rev-vdW-DF2 predicts that the reaction HCOOH* → HCOO* + H* on Ru(0001) precovered with 2.9 PF3 per nm² (1.02 nm² cell) (remark: not checked against measurements) has a reaction energy (each species adsorbed separately) of -0.99 eV.
rev-vdW-DF2//r2SCAN+rVV10 predicts that the etch step HF(g) → F (on 1 Al) + H (on 1 O) (HF splitting its H-F bond, starting over Al and O) on hydroxylated (1-102) surface of α-Al2O3, with terminal and bridging OH at 4.1 and 4.1 nm⁻² respectively (A_cell = 1.22 nm²) (remark: not checked against measurements) has a reaction energy (from the separated reactants to the product) of -2.02 eV.
rev-vdW-DF2//r2SCAN+rVV10 predicts that the etch step *W + *OH + HBr(g) → *W-Br + H2O(g) (HBr turning OH into H2O; once the site has reacted with 1 HBr) on clean m-WO3(001) (1.08 nm² slab cell) (remark: not checked against measurements; other bonds change too) has a reaction energy (from the separated reactants to the separated products, at the best site found) of 0.23 eV.
optB88-vdW//rev-vdW-DF2 gives the reaction HfCp2(NH)Cl* → HfCp2Cl* + NH* on Hf/N-terminated HfN(100) (remark: this method puts whole depositions too far uphill) a reaction energy (each species adsorbed separately) of 1.00 eV.
rev-vdW-DF2 predicts that the reaction CH3C(C)NH* → CH3CNH* + C* on Pt(111) (remark: not checked against measurements) has a reaction energy (each species adsorbed separately) of -0.14 eV.
RPBE//r2SCAN+rVV10 gives the reaction SiH2Cl* → SiH2* + Cl* (decomposition of an adsorbed fragment; the group's Cl moves to a surface Si atom that is three or more bonds from its site, and its Si atom bonds to a surface Si atom that is two bonds from its site) at the two atoms of one dimer (Si-SiH2Cl and Si-Cl) on otherwise clean Si(001)-2×1, strained by −1.5% in its plane (2.29 nm² cell) (remark: not checked against measurements; a state with two lone dangling bonds may have a lower, spin-polarized form; the reference surface relaxed to a lower form) a reaction energy of -0.19 eV.
optB88-vdW//rev-vdW-DF2 predicts that Cl atom transfer from adsorbed AlH2Cl to the Al-terminated Ni2Al3(10-11) surface, leaving AlH2* (remark: this method puts whole depositions too far uphill) has a reaction energy (each species adsorbed separately) of -0.06 eV.
optB88-vdW//rev-vdW-DF2 gives the elementary step Ir(hfac)* + O* → Ir* + CF3C(O)2CHC(CF3)O* on the Ir(100) surface (hfac: hexafluoroacetylacetonate) (remark: this method puts whole depositions too far uphill) a reaction energy (each species adsorbed separately) of 0.43 eV.
r2SCAN+rVV10//rev-vdW-DF2 predicts that the acetylacetonate detachment step on Al–Ru-terminated RuAl(110) (Al(CH3CH(CH2)CH3)2(acac)* → Al(CH3CH(CH2)CH3)2* + acac*) (acac: acetylacetonate) (remark: this method puts whole depositions too far uphill; the slab's lower magnetic state isn't used) has a reaction energy (each species adsorbed separately) of 0.33 eV.
r2SCAN+rVV10//rev-vdW-DF2 gives the reaction CCHCHCHCC* → CHCHCHC* + C2* on Si-terminated TiSi(210) (axes b < c < a) (remark: not checked against measurements) a reaction energy (each species adsorbed separately) of 0.02 eV.
RPBE//r2SCAN+rVV10 gives the reaction WF6 → WF5* + F* (dissociative adsorption) on bare Au(111) (1.16 nm² cell) (remark: not checked against measurements; a structure isn't fully relaxed) a reaction energy (from the separated reactants to the product) of 3.05 eV.
r2SCAN+rVV10 gives the reaction BCl* → B* + Cl* (decomposition of an adsorbed fragment; the group's Cl moves to a surface Ge atom that is two bonds from its site) bridging the two atoms of one dimer (Ge and Ge) on Ge-terminated Si(001)-2×1, otherwise clean (A_cell = 2.36 nm²) (remark: not checked against measurements; a state with two lone dangling bonds may have a lower, spin-polarized form; the reference surface isn't in its lowest form) a reaction energy of 0.94 eV.